First-principles data

VW3 (Fm-3m) was studied in PW91, where its volume equals 16 Å³ per atom.
Within DFT-PBEsol, GaAl2PSb2 (P3m1) is found to have an energy of formation of -0.2 eV per atom.
Within DFT-PBEsol, NaInO2 (P63/mmc) is found to have a volume of 15 Å³ per atom.
Within DFT (LDA), zinc-blende CdS (+1.5% biaxial strain in the (110) plane) is found to have an energy relative to the unstrained cell of 2.992 meV/atom and a mean in-plane stress, positive in tension of 1.461 GPa.
AuCu3-type YIn3 (+1% biaxial strain in the (001) plane) was studied in DFT-r2SCAN, where its resistivity times mean free path, ρλ (in the basal plane) equals 12.13 10⁻¹⁶ Ω m², its resistivity times mean free path, ρλ (along c) equals 10.37 10⁻¹⁶ Ω m², its energy relative to the unstrained cell equals 1.971 meV/atom and its mean in-plane stress, positive in tension equals 1.226 GPa.
ordered PtGe0.5Si0.5 (P4mm) was studied in DFT-r2SCAN, where its resistivity times mean free path, ρλ (along c) equals 21.62 10⁻¹⁶ Ω m².
Cu2Al3 (P-3m1) was studied in DFT-PBEsol, where its volume equals 14 Å³ per atom.
Within DFT-PBEsol, RuCu2Al (P-3m1) is found to have a lowest optical phonon at the zone centre (negative if imaginary) of 97.24 cm⁻¹, a resistivity from phonons at 300 K (in the basal plane) of 18.79 μΩ cm, a resistivity from phonons at 300 K (along c) of 26.03 μΩ cm, an electron-phonon coupling constant λ of 0.539 and an electrons' mean free path at 300 K of 4.599 nm.
Na2O (Fm-3m) (at 2.5 GPa) was studied in revPBE, where its calculated smallest direct gap equals 2.344 eV.
When GaAs (F-43m) at ambient pressure is measured, the Poisson's ratio is 0.24, the longitudinal speed of sound is 5.24 km/s, the transverse speed of sound is 3.35 km/s (300 K) and the Debye temperature is 360 K (effective value at 300 K). Within DFT-PBEsol, cubic GaAs (at 6 GPa) is found to have a Poisson's ratio (Hill average) of 0.298, a longitudinal speed of sound in a polycrystal of 5.255 km/s, a transverse speed of sound in a polycrystal of 2.817 km/s and an elastic Debye temperature of 339.1 K.
Within PBEsol+D3(BJ), half-Heusler LiAlSi (+1% biaxial strain in the (110) plane) (remark: without LO-TO splitting) is found to have a top optical phonon of 387 cm⁻¹.
Experimentally, unstrained Rb (bcc, Im-3m) has a resistivity of 12.5 μΩ cm (293.15 K). Rb (Im-3m) (-0.8% biaxial strain in the (001) plane) was studied in DFT-r2SCAN (remark: doubtful: the k-mesh, or the interpolation on it, may be too coarse), where its resistivity at 300 K equals 5 μΩ cm.